First-principles data

Task: estimate the r2SCAN result for Hf₂Pd₃ (Cmcm, orthorhombic).
Answer: V_zz at the Hf nucleus 5.72 ×10²¹ V/m², η_Q(Hf) 0.15, unsigned quadrupole coupling constant (QCC) of Hf 466 MHz and max. NQR freq. (Hf) 99.6 MHz

Task: estimate the r2SCAN result for Ca₂NiC₄ (Ibam, orthorhombic).
Answer: energy above hull (E_hull) 111 meV atom⁻¹, cohesive energy 5.76 eV atom⁻¹ and calculated density 3.16 g/cc

Q: What does r²SCAN+rVV10 give for LiGaI3 (P21/m)?
A: The Bader volume averaged over Li sites is 4.3 Å^3, the Bader volume averaged over Ga sites is 17.4 Å^3 and the Bader volume averaged over I sites is 48.1 Å^3.

Q: What does r²SCAN+rVV10 give for C12H12N4O3 (P-1)?
A: The electron DOS mass m_de is 3.1 mₑ, the effective density of states at the conduction band edge at 300 K is 1.3e+20 cm⁻³, the energy separation to the next conduction band is 0.32 eV, the effective hole mass is 4.0 mₑ, the hole density-of-states effective mass is 6.0 mₑ and the hole effective density of states (Nv) at 300 K is 3.6e+20 cm⁻³.

Task: estimate the r2SCAN result for WCr4Ir (F-43m).
Answer: N(E_F) 0.95 per eV per atom

Task: estimate the r²SCAN+rVV10 shifted to the HSE06 gap result for Bi₃SeBr₇ (P3m1, trigonal).
Answer: absorption threshold for vertical transitions at α = 1 μm⁻¹ 3.14 eV, calculated energy difference ΔE (absorption onset minus band gap) 0.25 eV, absorption threshold for vertical transitions at α = 10 μm⁻¹ 3.46 eV, 589 nm absorption coefficient due to k-conserving transitions 0.00 per μm and ideal PCE at 0.5 μm absorber thickness (direct transitions only) 2.9 %

Task: estimate the HSE06 result for SrAuSb (I4₁md, tetragonal).
Answer: calculated band-gap energy (incl. SOC) 0.00 eV

Q: What does r2SCAN give for MgIn (Cm, monoclinic)?
A: The absorption cross section per unit volume of a small sphere in water from 400 to 700 nm is 4.4 μm²/μm³ and the absorption cross section per unit volume of a small sphere in water from 700 to 1350 nm is 1.2 μm²/μm³.

Q: What does HSE06 give for ordered Na₀.₈Li₀.₂At (R3̄m, rhombohedral)?
A: The calculated band gap is 3.43 eV.

Q: What does r²SCAN+U shifted to the HSE06 gap give for Rb2NiAuO4 (Cm)?
A: The RI at 589 nm (along b) is 1.60, the index of refraction at 9° to the a-axis for a wavelength of 589 nm is 1.94 and the refractive index at 589 nm nearly normal to the ab plane is 2.23.

Task: estimate the r2SCAN result for CrPd₁₂Al₃ (P4/mmm, tetragonal).
Answer: total magnetic moment per atom 0.00 μB per atom

Task: estimate the r2SCAN result for MoNi2Si2 (P4/mbm).
Answer: interband imaginary permittivity ε″ at 3 eV 22 and interband imaginary permittivity ε″ at 5 eV 12